Computed values

compound; symmetry; case; theory; binding energy from the Fermi level [eV]; binding energy shift [eV]; initial state part of the shift [eV]; screening part of the shift [eV]
C40 vanadium disilicide; No. 181; V 2p core level, reference: vanadium, in space group 229; DFT (r2SCAN); 512.37; 0.27; 0.31; -0.04
tetragonal Bi2 Ca1 Mn1; No. 129; Mn 2p core level, reference: ferromagnetic MnP, in space group 62; DFT (r2SCAN); 639.22; 0.52; 0.16; 0.35
rhombohedral nickel carbide; -; Ni 2p core level, reference: NiAl, in space group 221; DFT (r2SCAN); 852.60; -0.20; 0.01; -0.21
cubic Fe1 Ru2 Si1; No. 225; Si 2p core level, reference: silicon, in space group 227; DFT (r2SCAN); 99.62; 0.83; 0.90; -0.07